First-principles data

Calculations on the etch step (*O)3SiF + H2O(g) + H2O(g) → (*O)2SiF(OH) + *OH + H2O(g) (H2O breaking the Si-O back bond, with a second H2O as the proton's relay) on α-cristobalite SiO2(101) surface with 4.9 single silanols/nm² (A_cell = 1.63 nm²) with r2SCAN+rVV10 (remark: this method missed its lab check on barriers) yield a reaction barrier measured from the adsorbed initial state of 1.35 eV, a ΔETS vs. isolated reactants of 0.10 eV and a backward activation energy Ea,b (adsorbed products as reference) of 0.33 eV.